DFT results

Rh4Ti5Zn [P4/mmm, #123] was studied in DFT-r2SCAN, where its σ_abs/V for a small spherical nanoparticle in water at λ = 400–700 nm equals 13 μm²/μm³ and its σ_abs/V for a small spherical nanoparticle in water at λ = 700–1350 nm equals 6.4 μm²/μm³.
Sc6CO2N2 [C2/m] was studied in DFT-r2SCAN, where its σ_abs/V for a small spherical nanoparticle in water at λ = 400–700 nm equals 22 μm²/μm³ and its σ_abs/V for a small spherical nanoparticle in water at λ = 700–1350 nm equals 13 μm²/μm³.
Ag5AuMg6 [Cmmm, #65] was studied in DFT-r2SCAN, where its σ_abs/V for a small spherical nanoparticle in water at λ = 400–700 nm equals 11 μm²/μm³ and its σ_abs/V for a small spherical nanoparticle in water at λ = 700–1350 nm equals 2.8 μm²/μm³.
Ag3Ba2In4Pt [P-4m2, #115] was studied in DFT-r2SCAN, where its σ_abs/V for a small spherical nanoparticle in water at λ = 400–700 nm equals 31 μm²/μm³ and its σ_abs/V for a small spherical nanoparticle in water at λ = 700–1350 nm equals 4.7 μm²/μm³.
CNTi4 [P21/c, #14] was studied in DFT-r2SCAN, where its σ_abs/V for a small spherical nanoparticle in water at λ = 400–700 nm equals 14 μm²/μm³ and its σ_abs/V for a small spherical nanoparticle in water at λ = 700–1350 nm equals 6.5 μm²/μm³.
Within DFT-r2SCAN, Fe2Ga3Mn4 [P-3m1, #164] is found to have a σ_abs/V for a small spherical nanoparticle in water at λ = 400–700 nm of 18 μm²/μm³ and a σ_abs/V for a small spherical nanoparticle in water at λ = 700–1350 nm of 7.1 μm²/μm³.
Sr2Ru2Si2C [C2/m] was studied in DFT-r2SCAN, where its σ_abs/V for a small spherical nanoparticle in water at λ = 400–700 nm equals 16 μm²/μm³ and its σ_abs/V for a small spherical nanoparticle in water at λ = 700–1350 nm equals 8.0 μm²/μm³.
CuPdSrZn2 [Imm2, #44] was studied in DFT-r2SCAN, where its σ_abs/V for a small spherical nanoparticle in water at λ = 400–700 nm equals 25 μm²/μm³ and its σ_abs/V for a small spherical nanoparticle in water at λ = 700–1350 nm equals 4.0 μm²/μm³.
Within r2SCAN+U, CuO3Ru [Im-3, #204] is found to have a σ_abs/V for a small spherical nanoparticle in water at λ = 400–700 nm of 14 μm²/μm³ and a σ_abs/V for a small spherical nanoparticle in water at λ = 700–1350 nm of 12 μm²/μm³.
Within DFT-r2SCAN, AgGa4Sc [Immm, #71] is found to have a σ_abs/V for a small spherical nanoparticle in water at λ = 400–700 nm of 10 μm²/μm³ and a σ_abs/V for a small spherical nanoparticle in water at λ = 700–1350 nm of 3.7 μm²/μm³.
CoDySi [Pnma, #62] was studied in DFT-r2SCAN, where its σ_abs/V for a small spherical nanoparticle in water at λ = 400–700 nm equals 13 μm²/μm³ and its σ_abs/V for a small spherical nanoparticle in water at λ = 700–1350 nm equals 5.7 μm²/μm³.
Within r2SCAN+rVV10, As2Ba2PSn2 [C2/m, #12] is found to have a σ_abs/V for a small spherical nanoparticle in water at λ = 400–700 nm of 8.9 μm²/μm³ and a σ_abs/V for a small spherical nanoparticle in water at λ = 700–1350 nm of 3.7 μm²/μm³.